DFT results

| formula | system | functional | remark | isotropic HFCC of ²⁹Si [MHz] | ²⁹Si dipolar hyperfine coupling T (A∥ = a_iso + 2T) [MHz] |
|---|---|---|---|---|---|
| 4H-CSi | complex formed by F on the C site and vanadium on the Si site, 4H polytype, charge 0, spin 1, on the hexagonal site of Si and the quasi-cubic site of C, about Cs symmetry, nucleus: Si with 4 C at 1.86 to 1.89 Å, 3.05 Å from the atom with the most spin, mean of 2 alike | hybrid DFT (HSE06) | the isotropic part lacks core polarization | -4.83 | -0.51 |
| Si | complex formed by Au at a substitutional site and Sb at a substitutional site (Au_Si–Sb_Si), charge 0, spin 1, about C3v symmetry, nucleus: Si with 3 Si at 2.31 to 2.35 Å and 1 Au at 2.39 Å, 2.39 Å from the atom with the most spin, mean of 3 alike | hybrid DFT (HSE06) | the ground state is unsure; the isotropic part lacks core polarization | -49.0 | -15.3 |